Crystal	Symmetry	System	Theory	Result
YAgCuIn	No. 216	-	PBEsol	average volume per atom 19.0 Å³/atom
Y2C electride	R-3m	(11-20) surface, 7.1 Å film	PBEsol	DOS within ~0.2 eV of E_F 0.916 states/eV per atom
GaAl₂Sb₃	No. 9	Te_Sb defect (site 1 of 3), 16.7% Te-doped	HSE06	calculated largest energy gap near the Fermi level 1.191 eV; calculated HOMO-LUMO energy gap ΔE_HL 0.000 eV
TaPtCu4	F-43m	Zn substituting for Cu, 1 in 16	SOGGA	DOS within ~0.4 eV of E_F 0.410 states/eV per atom